First-principles data

compound, space group, theory, result
NiCu₂In, "P4/mmm, No. 123", PET-OMAD-S (machine-learned potential), Voigt–Reuss–Hill shear modulus 48.73 GPa; Young's modulus E in the Hill approximation 130.7 GPa; elastic constant C11 175.4 GPa; elastic constant C12 129.0 GPa; elastic constant C13 113.7 GPa; elastic constant C33 171.6 GPa
Hf₄SnC₂As, "P-6m2, No. 187", MACE-MPA-0 (machine-learned potential), Voigt–Reuss–Hill shear modulus 93.91 GPa; Young's modulus E in the Hill approximation 235.9 GPa; elastic constant C11 273.3 GPa; elastic constant C12 107.3 GPa; elastic constant C13 104.7 GPa; elastic constant C33 268.7 GPa
Ca₄MgZnO₆, "C2/m, No. 12", PBEsol, Voigt–Reuss–Hill shear modulus 65.52 GPa; Young's modulus E in the Hill approximation 168.1 GPa; Γ-point frequency of the computational cell's topmost phonon branch 529.9 cm^-1; ΔE_mix vs. P-3m1 Ca₂ZnO₃ and P-3m1 Ca₂MgO₃ 0.045 meV per atom; Poisson's ratio (Voigt–Reuss–Hill average) 0.283; isotropic aggregate VP 7.397 km/s
InGa₃Al₄Sb₈, "R3m, No. 160", PET-OMat-S (machine-learned potential), Voigt–Reuss–Hill shear modulus 26.35 GPa; Young's modulus E in the Hill approximation 66.13 GPa; elastic constant C11 83.73 GPa; elastic constant C12 27.30 GPa; elastic constant C13 22.58 GPa; elastic constant C33 92.06 GPa
K3RbMg4Bi4, I4mm, PBEsol0, Voigt–Reuss–Hill shear modulus 14.21 GPa; Young's modulus E in the Hill approximation 35.22 GPa; Γ-point frequency of the computational cell's topmost phonon branch 258.9 cm^-1; ΔE_mix vs. P4/nmm RbMgBi and P4/nmm KMgBi 1.498 meV per atom; Poisson's ratio (Voigt–Reuss–Hill average) 0.239; isotropic aggregate VP 2.961 km/s
Co₄Ga₃Ge, "P4/mmm, No. 123", PET-OMat-S (machine-learned potential), Voigt–Reuss–Hill shear modulus 45.47 GPa; Young's modulus E in the Hill approximation 124.7 GPa; elastic constant C11 195.4 GPa; elastic constant C12 143.4 GPa; elastic constant C13 147.7 GPa; elastic constant C33 186.2 GPa
YRu₂B₂, "I4/mmm, No. 139", SevenNet-l3i5 (machine-learned potential), Voigt–Reuss–Hill shear modulus 47.25 GPa; Young's modulus E in the Hill approximation 122.4 GPa; elastic constant C11 177.2 GPa; elastic constant C12 68.84 GPa; elastic constant C13 61.10 GPa; elastic constant C33 162.5 GPa
Cs₃Ag₂Cl, "P4/mmm, No. 123", SevenNet-l3i5 (machine-learned potential), Voigt–Reuss–Hill shear modulus 4.18 GPa; Young's modulus E in the Hill approximation 11.14 GPa; elastic constant C11 22.15 GPa; elastic constant C12 3.23 GPa; elastic constant C13 7.43 GPa; elastic constant C33 19.27 GPa
LaRu₂Zn₂C, "P4/mmm, No. 123", PET-OMAD-S (machine-learned potential), Voigt–Reuss–Hill shear modulus 75.85 GPa; Young's modulus E in the Hill approximation 195.3 GPa; elastic constant C11 324.5 GPa; elastic constant C12 96.62 GPa; elastic constant C13 83.11 GPa; elastic constant C33 225.6 GPa
InSnSb, P3m1, SevenNet-0 (machine-learned potential), Voigt–Reuss–Hill shear modulus 13.27 GPa; Young's modulus E in the Hill approximation 33.70 GPa; elastic constant C11 42.41 GPa; elastic constant C12 13.42 GPa; elastic constant C13 19.31 GPa; elastic constant C33 31.74 GPa
Fe₄SiGe₃, "Im-3m, No. 229", PET-OMat-S (machine-learned potential), Voigt–Reuss–Hill shear modulus 74.64 GPa; Young's modulus E in the Hill approximation 198.8 GPa; Γ-point frequency of the computational cell's topmost phonon branch 304.5 cm^-1; ΔE_mix vs. Pm-3m FeSi and Pm-3m FeGe 28.81 meV per atom; Poisson's ratio (Voigt–Reuss–Hill average) 0.331; isotropic aggregate VP 5.942 km/s
HfZrTa₂N₂, "Imma, No. 74", PET-OMat-S (machine-learned potential), Voigt–Reuss–Hill shear modulus 101.6 GPa; Young's modulus E in the Hill approximation 261.8 GPa; Γ-point frequency of the computational cell's topmost phonon branch 559.5 cm^-1; ΔE_mix vs. P4/nmm ZrTaN and P4/nmm HfTaN 1.170 meV per atom; Poisson's ratio (Voigt–Reuss–Hill average) 0.289; isotropic aggregate VP 5.192 km/s
La₄SiGeS₂, "I-4m2, No. 119", PET-OMat-S (machine-learned potential), Voigt–Reuss–Hill shear modulus 35.77 GPa; Young's modulus E in the Hill approximation 90.46 GPa; elastic constant C11 142.3 GPa; elastic constant C12 27.41 GPa; elastic constant C13 22.08 GPa; elastic constant C33 148.1 GPa
Mg₃CdSe₄, "Cm, No. 8", PET-OMAD-S (machine-learned potential), Voigt–Reuss–Hill shear modulus 12.01 GPa; Young's modulus E in the Hill approximation 33.16 GPa; Γ-point frequency of the computational cell's topmost phonon branch 298.3 cm^-1; ΔE_mix vs. P63mc CdSe and P63mc MgSe 2.863 meV per atom; Poisson's ratio (Voigt–Reuss–Hill average) 0.380; isotropic aggregate VP 3.988 km/s
RuCo4Al5, P4/mmm, MACE-MPA-0 (machine-learned potential), Voigt–Reuss–Hill shear modulus 113.6 GPa; Young's modulus E in the Hill approximation 283.3 GPa; elastic constant C11 303.0 GPa; elastic constant C12 127.6 GPa; elastic constant C13 124.6 GPa; elastic constant C33 319.4 GPa
Rb₃LuBr₅Cl, "P1, No. 1", PBEsol, Voigt–Reuss–Hill shear modulus 4.81 GPa; Young's modulus E in the Hill approximation 12.83 GPa; Γ-point frequency of the computational cell's topmost phonon branch 242.1 cm^-1; ΔE_mix vs. R-3 Rb₃LuCl₆ and R-3 Rb₃LuBr₆ -2.124 meV per atom; Poisson's ratio (Voigt–Reuss–Hill average) 0.335; isotropic aggregate VP 2.253 km/s